Calculated properties

Calculations on a C atom (in C5H13O2Si; bonded to 2 H, C and Si) of reacted Si(nPr)(OMe)3 (split into C5H13O2Si (on Mo) and CH3O (on Mo)) on bare Mo(110) (coverage 0.65 per nm²) with PBEsol ΔSCF on r2SCAN+rVV10 geometries (remark: its lab check passed, but had no case like this; other products may be lower) yield a C 1s core-level binding energy (CLBE, Fermi-level reference, aligned to one measured peak) of 284.15 eV. Calculations on the band of the antisymmetric N-H stretch of weakly hydrogen-bonded NH2 bonded to Si (one mode per cell) at the reacting site after the step N-H* + SiMe3Cl → N-SiMe2Cl* + CH4 on β-phase Si3N4 (0001) surface with areal densities of 6.0 NH2/nm² and 6.0 NH/nm² (simulation cell of 1.5 nm²) with rev-vdW-DF2 (remark: such values missed their lab check in r2SCAN+rVV10; the product may have lower forms) yield a harmonic vibrational frequency of 3472 1/cm. With harmonic transition-state theory on rev-vdW-DF2, we obtain for the reaction Mo((CH3)3CN)* → Mo* + (CH3)3CN* on Mo/N-terminated β-Mo2N(001) (remark: this method missed its lab check on barriers; the program warned about an electronic state; the barrier may be too low, as DFT didn't follow the whole path) a log₁₀ of the forward rate constant kf (s⁻¹) at 200 °C of 2.0, a log₁₀ of the forward rate constant kf (s⁻¹) at 300 °C of 4.0 and a log₁₀ of the forward rate constant kf (s⁻¹) at 400 °C of 5.3. Calculations on an Al interstitial defect (Al_{i}) in c-BN (q = +3, defect density 1×10²⁰ cm⁻³, without phonon-carrier scattering) with r2SCAN + T-matrix and Boltzmann transport (remark: this method missed its lab check on dopants that give free carriers; the defect's scattering is probably a little low) yield a LTC at 300 K with the defect modelled as massless and altering only the interatomic force constants of 345 W/mK. With rev-vdW-DF2, we obtain for the Ru(2,4-pentanedionate)3 surface species on (0001)-oriented ruthenium (acac: acetylacetonate) (remark: an adsorbed state has a lower form, perhaps behind a barrier) an adsorption-induced change in zero-point energy of -0.1 eV, a net QTAIM charge on the adsorbate of -1.10 e, a work function change upon adsorption at one adsorbate per 1.59 nm² of -1.43 eV and a top harmonic vibrational frequency of the adsorbed species of 3111 1/cm. With ωB97M-V//r2SCAN+rVV10, we obtain for tricarbonyl(trimethylenemethane)ruthenium adsorbed on a full inhibitor layer of acetylacetone (enol) (bound by Hacac + OH* → C5H7O2* + H2O; 2.0 per nm²), less one molecule per cell, on amorphous TiO2 with 4.1 OH per nm² (1.46 nm² cell) (remark: not checked against measurements; one patch of a glass that a learned potential made) an adsorption energy for molecular (undissociated) adsorption, negative if favorable of -0.85 eV. With binary-encounter-Bethe (BEB) theory on Hartree-Fock orbitals with an ωB97M-V threshold, we obtain for gaseous TeH(tBu) (name: (tert-butyl)hydridotellurium) (remark: not checked against measurements) an electron-impact total ionization cross section (TICS) at 70 eV of 16.2 Å², an electron-impact total ionization cross section (TICS) at 100 eV of 15.4 Å², an electron-impact total ionization cross section (TICS) at 200 eV of 11.7 Å², an electron-impact total ionization cross section (TICS) at 500 eV of 6.69 Å² and an electron-impact total ionization cross section (TICS) at 1000 eV of 4.00 Å². Calculations on D023 Al3Zr (space group I4/mmm, #139) (after r2SCAN structural relaxation) with HSE06 + Boltzmann transport with a constant relaxation time (remark: the same calculation in r2SCAN missed its lab check on Hall coefficients for a constant mean free path; a component's sign depends on the scattering that is assumed) yield a low-field ordinary Hall constant at 295 K for a field applied along the a direction (positive if hole-like) of -4.75 ×10⁻¹⁰ m³/C, a low-field ordinary RH (295 K, H ∥ c) of -0.797 ×10⁻¹⁰ m³/C and a 295 K ordinary Hall coeff. (low field, avg. over directions, − for electrons, + for holes) of -3.43 ×10⁻¹⁰ m³/C. Calculations on a vacancy of Ga in zinc-blende GaAs (space group F-43m) (charge -2, spin 1/2, about C3v symmetry, nucleus: Ga with 4 As at 2.43 to 2.48 Å, 4.61 Å from the atom with the most spin, mean of 6 alike) with DD-PBE0 on HSE06 geometries (remark: sensitive to the k-mesh; rough, as it's sensitive to the k-mesh; the isotropic part lacks core polarization) yield an isotropic hf interaction constant a of ⁶⁹Ga of -7.15 MHz and a ⁶⁹Ga anisotropic hyperfine parameter b (A∥ = a + 2b) of -0.15 MHz. Calculations on an adlayer of acac on Sc/Si-terminated ScSi(010) (axes c < a < b) (1.6 nm² cell, acac: acetylacetonate) with RPBE//rev-vdW-DF2 (remark: not checked against measurements; the program warned about an electronic state; may be far too high, as forms that rebuild the surface were set aside) yield a coverage-dependent average formation energy per adsorbate, θ = 4.4 nm⁻², relative to CH4, H2O and H2 in the gas phase of 5.49 eV. With r2SCAN meta-GGA, we obtain for F-doped amorphous In-Zn-O (one F_O, In:Zn = 2:1) (at an O site originally bonded to Zn at 1.87 Å, In at 2.04 Å, Zn at 2.05 Å, Fermi level at the conduction band minimum, against ½F2 and ½O2) (remark: a learned potential made the glass; not checked against measurements; one site in one model) a charged-state formation energy (q = +1) of -1.69 eV. Calculations on the gas-phase ion-pair formation e⁻ + PhNMe2 → C7H8N⁺ (SMILES C[N]c1ccccc1) + CH3⁻ + e⁻ (parent molecule: N,N-dimethylaniline) with ωB97M-V//ωB97X-D3(BJ) (remark: not checked against measurements) yield a minimum energy thermochemically required for the reaction at 0 K of 10.54 eV.